Crystal & Symmetry & Case & Method & Remark & Result \\
\hline
Tl₂ZrBr₆ & R3̄ & - & rVV10 & - & atomic volume 32.4 Å³/atom \\
MgInVCl₆(112̄0) surface & P312 & 9.5 Å thick film & optB88-vdW & - & net magnetization 0.22 Bohr magnetons per atom \\
BaY₂O₄ & Cmcm & neutral oxygen-site vacancy (V_O) (next to 3 Y), 28 atoms/cell & DFT-LDA & doubtful & total spin magnetic moment of the cell 0.166 μ_B; largest local spin magnetic moment μ_spin 0.037 μ_B \\
Ni₉Pb₂Ge & P3̄m1 & - & PET-OMat-S (machine-learned potential) & - & v_t (polycrystal) 2.350 km s⁻¹; elastic Debye temperature θ_D 333.7 K \\